Within vdW-DF3-opt2, KAs<sub>4</sub>O<sub>6</sub>Cl [#191] is found to have a net magnetization of 0.0 μ_B/atom.
SnS doped with sodium (10^19.95 cm⁻³) and antimony (10^19.8 cm⁻³) at a growth temperature of 375 °C and an anion share of 1 was studied in VASP (PBEsol with hybrid band edges), where its base-10 logarithm of the hole concentration per cm³ equals 19.42, its thermal ionisation energy of the acceptor equals 0.00140 eV, its common logarithm of the solubility per cubic centimeter equals 20.12 and its chemical-potential supersaturation equals -0.0411 eV.
Si: the Si(001) surface with 1 As, 1 P and 3 H added, structure 9caf24 was studied in our DFT code (PBEsol), where its E − E<sub>start</sub> equals -3.21 eV.
Au on Pd(100), at 340 K and 0.2 ML/s was studied in PBE hop and exchange barriers with kinetic Monte Carlo, where its fraction of atoms that exchange places with seed atoms equals 0.0 %.
Within DFT-PBEsol, PdPtZn<sub>2</sub> [#123] is found to have a net magnetization of 0.0 μ_B/atom.
The (111) face of Y<sub>2</sub>NiRu [#225] was studied in DFT-r2SCAN, where its γ<sub>surf</sub> equals 1.5 J m-2.
Within DFT-r2SCAN, Eu<sub>2</sub>SeF<sub>2</sub> [#139] is found to have a theoretical density of 7.00 g/cm3, an energy relative to competing phases of 45 meV/atom and a cohesive energy of the solid of 5.07 eV per atom.
NaLuTiO<sub>4</sub> [#62] was studied in DFT-r2SCAN, where its E<sub>ST</sub> (electron) equals 1.07 eV, its separation between the self-trapped electron level and the bottom of the conduction band equals 2.29 eV and its depth of the self-trapped electron level on Ti equals 2.29 eV.
Within r²SCAN+rVV10, the (0001) face of ThNI [#166] is found to have an E<sub>vac</sub> − E<sub>VBM</sub> (semilocal DFT) of 6.14 eV and an EA (semi-local DFT) of 4.11 eV.
Within r²SCAN+rVV10, RaAuSb [P63/mmc] is found to have a net magnetization of 0.0 μ_B/atom.
The (10-10) face of C14 Laves phase ScTc<sub>2</sub> [#194] was studied in DFT-PBE, where its γ<sub>surf</sub> equals 2.1 J m-2.
Within VASP (PBEsol with hybrid band edges), Zn-doped CuI (10^16 cm⁻³) grown at 225 °C with an anion share of 0.7 is found to have a base-10 logarithm of the hole concentration per cm³ of 18.65.
Within DFT-PBE, a surface with H–Si(NH)(O)–O–Si–OH dimers at an applied strain of +2% is found to have a strain and steric energy of 0.43 eV per dimer.
Within DFT-PBE, LaIr2Al2 [P4/nmm] is found to have a net magnetization of 0.0 μ_B/atom.
CdSn<sub>2</sub>Cl<sub>6</sub> [#166] was studied in r²SCAN+rVV10, where its mean atomic volume equals 28 Å3/atom.
Nd<sub>2</sub>Ni<sub>2</sub>Ga [#71] was studied in DFT-r2SCAN, where its formation energy per atom equals -0.5 eV per atom.
Within a learned potential, on slabs that it relaxed and DFT didn't, BaAlO(BO<sub>3</sub>) [#15] is found to have a Wulff-averaged surface energy from slabs optimized by a machine learning interatomic potential without DFT relaxation of 0.59 J m-2, an area fraction of the dominant facet family in the Wulff shape (MLIP-relaxed slabs, no DFT relaxation) of 43 %, a Wulff shape flatness (MLIP-relaxed slabs, no DFT relaxation) of 1.54, an elongation of the equilibrium crystal shape from slabs relaxed with a machine-learned potential rather than DFT of 2.61 and a Wulff particle sphericity Ψ (surface slabs relaxed by a machine-learning force field, not DFT) of 0.75.
Within HSE with spin-orbit coupling, exact exchange interpolated by composition, Ga3InAs4 at +1.35% strain is found to have a lowest X- or L-valley energy relative to the Γ conduction-band minimum of 0.586 eV.
Within DFT-r2SCAN, CoRhO3 [R3c] is found to have a mean atomic volume of 9 Å3/atom.
Within DFT-r2SCAN, RaBaPt<sub>2</sub>P<sub>2</sub> [#164] is found to have a formation energy per atom of -1.1 eV per atom.
Within VASP (rev-vdW-DF2), LAU-type SiO2 at 225 K and 2 bar (10% Kr in Ar, emptied to 0.02 bar) is found to have a gravimetric working capacity of 0.284 mmol/g.
Within our DFT code (PBEsol), BN: monolayer hexagonal BN with 2 B removed, structure 94dbba is found to have an E − E<sub>start</sub> of -1.85 eV.
Within r²SCAN+rVV10, the (012) face of K<sub>2</sub>PdO<sub>2</sub> [#71] is found to have a γ<sub>surf</sub> of 0.8 J m-2.
Within r²SCAN+rVV10, B2 ZrRu [Pm-3m] is found to have a theoretical density of 9.30 g/cm3, an energy relative to competing phases of -330 meV/atom, a cohesive energy of the solid of 7.05 eV per atom and a DOS at E<sub>F</sub> of 0.23 per eV per atom.